Simulation summary

am-HfO2 with a surface OH concentration of 6.7 per nm², surface Hf atom (bonded to 7 O; 2.6 Å below the adsorbate-free surface's top heavy atom) beside intact adsorbed Ta(NMe2)5, coverage 0.84 per nm²; r2SCAN ΔSCF on r2SCAN+rVV10 geometries (remark: its lab check passed, but had no case like this; one small patch, and a learned potential made the glass; a bond of the surface opens; less sure for a transition metal in a compound); Hf 4f7/2 core-level shift with respect to the substrate line 0.52 eV; Hf 4f7/2 initial-state shift vs. the substrate line 0.41 eV; final-state (screening) contribution to the Hf 4f7/2 binding energy shift from the substrate line 0.11 eV